Simulation summary

Formula	System	Theory	Remark	Result
InMe3 adsorbed on amorphous SiO2 with 4.1 OH per nm²	adsorbed without dissociation, 0.69/nm²	r²SCAN+rVV10	one small patch, and a learned potential made the glass; the surface is metastable, as it has a lower form	d$_{min}$(In_ads-O_surf) 2.48 angstrom; largest In-C bond length change upon adsorption 0.016 angstrom
low-density amorphous structure of InGaZnO$_{4}$ at 4.75 grams per cubic centimetre	O atom (neighbours Ga at 1.83 Å (which has 4 O), Ga at 1.84 Å (4 O), Zn at 1.99 Å (4 O)), quenched sample no. 1, free of defects, convolved with a 1 eV broadening function, energies calibrated on the observed peak of ZnO	LAK with a full core hole on r²SCAN geometries	such values missed their lab check; a learned potential made the glass	O K-edge XANES onset energy at σ = 0.25 Mb 532.49 eV; centroid energy of the O K-edge absorption spectrum between 528 and 548 eV 538.67 eV; position of the only O K-edge absorption peak 534.6 eV
SiHOC(CH$_{3}$)(CHC(CH$_{3}$)(O))* → SiH* + acac* on Ru(10$\bar{1}$5)	acac: acetylacetonate	harmonic transition-state theory on rev-vdW-DF2	this method missed its lab check on barriers; a bond is so stretched that an adsorbate may be little more than its pieces; the saddle has no imaginary mode on a rigid slab; a lower path, on which other bonds change too, may exist; the barrier may be far too high, as the path may not begin at the reactant's lowest pose; the saddle is mainly another motion than the bond's breaking	decadic logarithm of the forward rate coefficient in s⁻¹ at 200 °C -1.0; decadic logarithm of the forward rate coefficient in s⁻¹ at 300 °C 1.5; decadic logarithm of the forward rate coefficient in s⁻¹ at 400 °C 3.2
baddeleyite-type hafnium oxide	$\mathrm{S_{O}}$ defect, charge +1, spin 1/2, on the O site with 3 Hf at a mean 2.08 Å, about C1 symmetry, nucleus: O with 3 Hf at 2.06 to 2.15 Å, 3.0 Å from the atom with the most spin	hybrid DFT (HSE06)	this charge is never the stable one	principal component of A(¹⁷O) with the smallest absolute value -2.73 MHz; ¹⁷O HFC principal value A$_{ii}$ (second largest in magnitude) -2.77 MHz; ¹⁷O A-tensor eigenvalue of largest magnitude -15.1 MHz; core contribution to the ¹⁷O Fermi contact term 3.24 MHz